Computed values

We ran r2SCAN on MnFe$_{2}$Al$_{3}$ intermetallic [P4/mmm, tetragonal] (remark: doubtful: it relaxed to a cell whose proportions differ from the given one's by over 8%) and found that its energy of formation is -0.20 eV per atom.
We ran WC on CaLiSeF [P4/nmm, tetragonal] and found that its energy of formation is -2.44 eV per atom.
We ran HSE06 on MnAg$_{3}$ intermetallic [Pm$\bar{3}$m, cubic] (remark: not the ground state; doubtful: it includes the strain energy of another functional's geometry) and found that its energy of formation is 0.00 eV per atom.
When Hf3PtSe8 [P-1] (P-1 order) is calculated with BEEF-vdW (remark: doubtful: it includes the strain energy of another functional's geometry), the energy of formation is -1.01 eV per atom.
We ran PET-OMat-S (machine-learned potential) on NpPt$_{2}$ intermetallic [Fd$\bar{3}$m, cubic] and found that its energy of formation is -0.62 eV per atom.
We ran PET-OMat-S (machine-learned potential) on scandium manganese arsenide (Sc$_{6}$MnAs$_{2}$) [P$\bar{6}$2m, hexagonal] and found that its energy of formation is -0.70 eV per atom.
When HfZnGa [P63/mmc] is calculated with r²SCAN+D3(BJ), the energy of formation is -0.46 eV per atom.
When TiPt$_{2}$Al intermetallic [Fm$\bar{3}$m, cubic] is calculated with HSE06, the energy of formation is -1.08 eV per atom.
We ran r2SCAN on NiAlSn intermetallic [F$\bar{4}$3m, cubic] and found that its energy of formation is -0.36 eV per atom.
We ran AM05 on strontium copper palladium phosphide (Sr$_{2}$CuPd$_{3}$P$_{4}$) [P$\bar{4}$m2, tetragonal] (remark: doubtful: it includes the strain energy of another functional's geometry) and found that its energy of formation is -0.76 eV per atom.
When Ag$_{3}$InSnBi intermetallic [R3, rhombohedral] is calculated with r²SCAN+rVV10 (remark: doubtful: it includes the strain energy of another functional's geometry), the energy of formation is 0.10 eV per atom.
We ran mBEEF on palladium boride (Pd$_{2}$B) [I4/mcm, tetragonal] and found that its energy of formation is -0.12 eV per atom.
We ran r2SCAN on Y3LuC3 [Cc] and found that its energy of formation is -0.48 eV per atom.
When Sr$_{3}$SiH$_{2}$ [Cmcm, orthorhombic] is calculated with PBEsol, the energy of formation is -0.44 eV per atom.
When CsIn5S8 [C2/m] is calculated with MACE-MPA-0 (machine-learned potential), the energy of formation is -0.68 eV per atom.
When a sheet of HfSn2Se6 is calculated with PET-OMAD-S (machine-learned potential), the energy of formation is -0.63 eV per atom.